{"formula": "(Mg, Hf) co-doped layered hexagonal Al0.67Sc0.33N with 2.08% Mg and 2.08% Hf on the cation sites, layers held flat", "case": "fully relaxed, single Al30Sc16HfMgN48 SQS", "xc": "r2SCAN+rVV10", "Al effective coordination number": 4.5, "average bond length of Al [Å]": 1.978, "Sc effective coordination number": 4.9, "average bond length of Sc [Å]": 2.112, "Mg effective coordination number": 4.7, "average bond length of Mg [Å]": 2.118}
{"formula": "In-doped wurtzite AlN with In on 33.3% of cation sites", "case": "(0001) epitaxial film, +3% biaxial strain, alloy modeled by one Al32In16N48 SQS", "xc": "r2SCAN+rVV10", "Al effective coordination number": 4.0, "average bond length of Al [Å]": 1.935, "In effective coordination number": 4.0, "average bond length of In [Å]": 2.158, "N effective coordination number": 3.7, "average bond length of N [Å]": 1.979}
{"formula": "non-polar orthorhombic (Pbcn) HfO2 with Al on 6.25% of the cation sites, Ti on 3.12% of the cation sites and compensating vacancies on 1.56% of the O sites", "case": "stress-free, one quasi-random Hf29Al2TiO63 cell", "xc": "r2SCAN+rVV10", "Al effective coordination number": 5.4, "average bond length of Al [Å]": 1.908, "Hf effective coordination number": 5.7, "average bond length of Hf [Å]": 2.075, "Ti effective coordination number": 5.6, "average bond length of Ti [Å]": 1.957}
{"formula": "layered hexagonal AlN kept flat, O substituting on 6.25% of the anion sites, with vacancies on 2.08% of the cation sites compensating", "case": "Al47N45O3 cell at its equilibrium lattice parameters", "xc": "r2SCAN+rVV10", "Al effective coordination number": 4.7, "average bond length of Al [Å]": 1.939, "N effective coordination number": 4.7, "average bond length of N [Å]": 1.942, "O effective coordination number": 3.5, "average bond length of O [Å]": 1.896}
{"formula": "germanium-doped, cation-deficient Al0.67Sc0.33N, hexagonal BN-like polymorph with planarity enforced, 12.5% dopant and 4.17% compensating vacancies on cation sites", "case": "fully relaxed, single Al24Sc16Ge6N48 SQS", "xc": "r2SCAN+rVV10", "Al effective coordination number": 4.5, "average bond length of Al [Å]": 1.971, "Sc effective coordination number": 4.8, "average bond length of Sc [Å]": 2.107, "Ge effective coordination number": 4.2, "average bond length of Ge [Å]": 1.925}
{"formula": "cation-deficient wurtzite Al0.75Sc0.25N with 2.08% of cation sites vacant to compensate Hf on 6.25% of cation sites", "case": "(0001) epitaxial film, +2% biaxial strain, alloy modeled by one Al32Sc12Hf3N48 SQS", "xc": "r2SCAN+rVV10", "Al effective coordination number": 4.0, "average bond length of Al [Å]": 1.916, "Sc effective coordination number": 4.2, "average bond length of Sc [Å]": 2.110, "Hf effective coordination number": 4.5, "average bond length of Hf [Å]": 2.099}
{"formula": "layered hexagonal (held flat) AlN with Zn on 16.7% of the cation sites and Ta on 8.33% of the cation sites", "case": "stress-free, one quasi-random Al36Zn8Ta4N48 cell", "xc": "r2SCAN+rVV10", "Al effective coordination number": 4.5, "average bond length of Al [Å]": 1.949, "Zn effective coordination number": 4.5, "average bond length of Zn [Å]": 2.063, "Ta effective coordination number": 4.7, "average bond length of Ta [Å]": 2.003}
{"formula": "HfO2 + 6.25 at.% Al (cation basis), orthorhombic Pbca, antipolar, with 1.56% of O sites empty to balance the dopant charge", "case": "in-plane cell vectors of the polar phase's (001) plane scaled by +1% biaxial strain, own orientation of lowest energy, one special quasi-random Hf30Al2O63 cell", "xc": "r2SCAN+rVV10", "Al effective coordination number": 5.4, "average bond length of Al [Å]": 1.956, "Hf effective coordination number": 6.7, "average bond length of Hf [Å]": 2.133, "O effective coordination number": 3.4, "average bond length of O [Å]": 2.119}
{"formula": "sphalerite-type AlN with Nd occupying 8.33% of the cation sublattice", "case": "fully relaxed, single Al44Nd4N48 SQS", "xc": "r2SCAN+rVV10", "Al effective coordination number": 4.0, "average bond length of Al [Å]": 1.903, "Nd effective coordination number": 4.0, "average bond length of Nd [Å]": 2.268, "N effective coordination number": 3.8, "average bond length of N [Å]": 1.907}
{"formula": "calcium-doped cubic rocksalt AlN (18.8% of cation sites) with a compensating nitrogen deficiency of 6.25% of the N sites", "case": "fully relaxed, single Al39Ca9N45 SQS", "xc": "r2SCAN+rVV10", "Al effective coordination number": 4.7, "average bond length of Al [Å]": 1.981, "Ca effective coordination number": 5.9, "average bond length of Ca [Å]": 2.390, "N effective coordination number": 4.4, "average bond length of N [Å]": 1.993}
{"formula": "Y-doped wurtzite AlN with Y on 50% of cation sites", "case": "fully relaxed, single Al24Y24N48 SQS", "xc": "r2SCAN+rVV10", "Al effective coordination number": 3.8, "average bond length of Al [Å]": 1.924, "Y effective coordination number": 4.1, "average bond length of Y [Å]": 2.260, "N effective coordination number": 3.3, "average bond length of N [Å]": 2.023}
{"formula": "germanium-doped, cation-deficient Al0.67Sc0.33N, hexagonal BN-like polymorph with planarity enforced, 18.8% dopant and 6.25% compensating vacancies on cation sites", "case": "fully relaxed, single Al20Sc16Ge9N48 SQS", "xc": "r2SCAN+rVV10", "Al effective coordination number": 4.3, "average bond length of Al [Å]": 1.964, "Sc effective coordination number": 4.7, "average bond length of Sc [Å]": 2.108, "Ge effective coordination number": 4.3, "average bond length of Ge [Å]": 1.922}
{"formula": "antipolar orthorhombic (Pbca) Hf0.5Zr0.5O2 with Al on 12.5% of the cation sites and Ta on 12.5% of the cation sites", "case": "stress-free, one quasi-random Hf12Zr12Al4Ta4O64 cell", "xc": "r2SCAN+rVV10", "Al effective coordination number": 5.2, "average bond length of Al [Å]": 1.948, "Hf effective coordination number": 6.8, "average bond length of Hf [Å]": 2.128, "Zr effective coordination number": 6.7, "average bond length of Zr [Å]": 2.138}
{"formula": "wurtzite AlN with 2.08% of the anions replaced by P", "case": "Al48PN47 cell at its equilibrium lattice parameters", "xc": "r2SCAN+rVV10", "Al effective coordination number": 4.0, "average bond length of Al [Å]": 1.895, "N effective coordination number": 4.0, "average bond length of N [Å]": 1.893, "P effective coordination number": 4.0, "average bond length of P [Å]": 2.193}
{"formula": "Hf0.5Zr0.5O2 (polar orthorhombic, No. 29) doped with Al and W on 6.25% and 3.12% of the cation sites respectively", "case": "fully relaxed, single Zr15Hf14Al2WO64 SQS", "xc": "r2SCAN+rVV10", "Al effective coordination number": 5.7, "average bond length of Al [Å]": 1.962, "Hf effective coordination number": 6.6, "average bond length of Hf [Å]": 2.123, "Zr effective coordination number": 6.6, "average bond length of Zr [Å]": 2.138}
{"formula": "layered hexagonal (held flat) Al0.75Sc0.25N with Y on 8.33% of the cation sites", "case": "clamped to the wurtzite phase's (0001) plane at +3% biaxial strain, one quasi-random Al32Sc12Y4N48 cell", "xc": "r2SCAN+rVV10", "Al effective coordination number": 4.1, "average bond length of Al [Å]": 1.935, "Y effective coordination number": 4.7, "average bond length of Y [Å]": 2.198, "Sc effective coordination number": 4.6, "average bond length of Sc [Å]": 2.091}
{"formula": "zinc-blende Al0.75Sc0.25N doped with 6.25% Ca on the cation sublattice and compensated by 2.08% vacancies on the N sublattice", "case": "fully relaxed, single Al33Sc12Ca3N47 SQS", "xc": "r2SCAN+rVV10", "Al effective coordination number": 4.0, "average bond length of Al [Å]": 1.911, "Sc effective coordination number": 3.9, "average bond length of Sc [Å]": 2.067, "Ca effective coordination number": 3.3, "average bond length of Ca [Å]": 2.252}
{"formula": "(Zn, V) co-doped layered hexagonal AlN with 8.33% Zn and 4.17% V on the cation sites, layers held flat", "case": "fully relaxed, single Al42Zn4V2N48 SQS", "xc": "r2SCAN+rVV10", "Al effective coordination number": 4.6, "average bond length of Al [Å]": 1.942, "Zn effective coordination number": 4.7, "average bond length of Zn [Å]": 2.066, "V effective coordination number": 4.1, "average bond length of V [Å]": 1.869}
{"formula": "indium- and lutetium-codoped wurtzite AlN, with 8.33% and 8.33% of cation sites occupied, respectively", "case": "fully relaxed, single Al40In4Lu4N48 SQS", "xc": "r2SCAN+rVV10", "Al effective coordination number": 4.0, "average bond length of Al [Å]": 1.902, "In effective coordination number": 4.0, "average bond length of In [Å]": 2.124, "Lu effective coordination number": 4.0, "average bond length of Lu [Å]": 2.141}
{"formula": "B-doped wurtzite Al0.67Sc0.33N with B on 8.33% of cation sites", "case": "(0001) epitaxial film, -2% biaxial strain, alloy modeled by one Al28Sc16B4N48 SQS", "xc": "r2SCAN+rVV10", "Al effective coordination number": 4.0, "average bond length of Al [Å]": 1.887, "Sc effective coordination number": 4.0, "average bond length of Sc [Å]": 2.070, "B effective coordination number": 2.9, "average bond length of B [Å]": 1.501}
{"formula": "P21/c monoclinic Hf0.5Zr0.5O2 with 6.25% La and 6.25% Al cation-site substitution and 3.12% compensating O-site vacancies", "case": "fully relaxed, single Hf14Zr14La2Al2O62 SQS", "xc": "r2SCAN+rVV10", "Al effective coordination number": 4.6, "average bond length of Al [Å]": 1.895, "O effective coordination number": 3.2, "average bond length of O [Å]": 2.118}
{"formula": "magnesium- and silicon-codoped wurtzite AlN, with 8.33% and 8.33% of cation sites occupied, respectively", "case": "(0001) epitaxial film, +1% biaxial strain, alloy modeled by one Al40Mg4Si4N48 SQS", "xc": "r2SCAN+rVV10", "Al effective coordination number": 3.9, "average bond length of Al [Å]": 1.895, "Mg effective coordination number": 4.0, "average bond length of Mg [Å]": 2.036, "Si effective coordination number": 3.9, "average bond length of Si [Å]": 1.787}
{"formula": "t-HfO2 (space group P42/nmc) co-doped with 12.5% Al and 6.25% Ce on cation sites plus 3.12% compensating V_O per O site", "case": "fully relaxed, single Hf26Al4Ce2O62 SQS", "xc": "r2SCAN+rVV10", "remark": "the tetragonal cell is distorted, and is tetragonal only on average", "Al effective coordination number": 4.4, "average bond length of Al [Å]": 1.824, "Hf effective coordination number": 6.5, "average bond length of Hf [Å]": 2.126, "Ce effective coordination number": 7.1, "average bond length of Ce [Å]": 2.292}
{"formula": "ZrO2 with the monoclinic P21/c structure and dual cation substitution by Al (6.25%) and V (6.25%)", "case": "fully relaxed, single Zr28Al2V2O64 SQS", "xc": "r2SCAN+rVV10", "Al effective coordination number": 4.8, "average bond length of Al [Å]": 1.881, "Zr effective coordination number": 6.4, "average bond length of Zr [Å]": 2.128, "V effective coordination number": 4.4, "average bond length of V [Å]": 1.810}
{"formula": "non-polar orthorhombic (Pbcn) Hf0.5Zr0.5O2 with Al on 12.5% of the cation sites and Nb on 12.5% of the cation sites", "case": "stress-free, one quasi-random Hf12Zr12Al4Nb4O64 cell", "xc": "r2SCAN+rVV10", "Al effective coordination number": 5.5, "average bond length of Al [Å]": 1.938, "Hf effective coordination number": 5.7, "average bond length of Hf [Å]": 2.071, "Zr effective coordination number": 5.7, "average bond length of Zr [Å]": 2.087}
{"formula": "zinc- and hafnium-codoped wurtzite AlN, with 8.33% and 8.33% of cation sites occupied, respectively", "case": "(0001) epitaxial film, -1% biaxial strain, alloy modeled by one Al40Zn4Hf4N48 SQS", "xc": "r2SCAN+rVV10", "Al effective coordination number": 4.0, "average bond length of Al [Å]": 1.885, "Zn effective coordination number": 3.9, "average bond length of Zn [Å]": 2.024, "Hf effective coordination number": 4.0, "average bond length of Hf [Å]": 2.028}
{"formula": "layered hexagonal (held flat) Al0.67Sc0.33N with compensating vacancies on 2.08% of the cation sites and compensating vacancies on 2.08% of the N sites", "case": "fully relaxed, single Al31Sc16N47 SQS", "xc": "r2SCAN+rVV10", "Al effective coordination number": 4.4, "average bond length of Al [Å]": 1.962, "Sc effective coordination number": 4.7, "average bond length of Sc [Å]": 2.109, "N effective coordination number": 4.4, "average bond length of N [Å]": 2.002}
{"formula": "sphalerite-type AlN with La occupying 8.33% of the cation sublattice", "case": "fully relaxed, single Al44La4N48 SQS", "xc": "r2SCAN+rVV10", "Al effective coordination number": 4.0, "average bond length of Al [Å]": 1.904, "La effective coordination number": 4.0, "average bond length of La [Å]": 2.311, "N effective coordination number": 3.7, "average bond length of N [Å]": 1.907}
{"formula": "non-polar orthorhombic (Pbcn) Hf0.5Zr0.5O2 with Al on 3.12% of the cation sites and F on 1.56% of the anion sites", "case": "stress-free, one quasi-random Zr16Hf15AlO63F cell", "xc": "r2SCAN+rVV10", "Al effective coordination number": 5.9, "average bond length of Al [Å]": 1.935, "Hf effective coordination number": 5.8, "average bond length of Hf [Å]": 2.079, "Zr effective coordination number": 5.8, "average bond length of Zr [Å]": 2.094}
{"formula": "gallium-doped Al0.75Sc0.25N, hexagonal BN-like polymorph with planarity enforced, 16.7% cation-site doping", "case": "ε_xx = ε_yy = -2% referred to the wurtzite phase's (0001) plane, one SQS realization, Al28Sc12Ga8N48", "xc": "r2SCAN+rVV10", "Al effective coordination number": 3.1, "average bond length of Al [Å]": 1.789, "Ga effective coordination number": 3.0, "average bond length of Ga [Å]": 1.815, "Sc effective coordination number": 4.0, "average bond length of Sc [Å]": 1.999}
{"formula": "tetragonal (P42/nmc) HfO2 with Al on 6.25% of the cation sites and Nb on 6.25% of the cation sites", "case": "stress-free, one quasi-random Hf28Al2Nb2O64 cell", "xc": "r2SCAN+rVV10", "remark": "the tetragonal cell is distorted, and is tetragonal only on average", "Al effective coordination number": 4.0, "average bond length of Al [Å]": 1.800, "Hf effective coordination number": 6.3, "average bond length of Hf [Å]": 2.114, "Nb effective coordination number": 6.0, "average bond length of Nb [Å]": 2.019}
{"formula": "La-doped wurtzite AlN with La on 16.7% of cation sites", "case": "(0001) epitaxial film, 0% biaxial strain, alloy modeled by one Al40La8N48 SQS", "xc": "r2SCAN+rVV10", "Al effective coordination number": 3.9, "average bond length of Al [Å]": 1.915, "La effective coordination number": 4.1, "average bond length of La [Å]": 2.339, "N effective coordination number": 3.5, "average bond length of N [Å]": 1.924}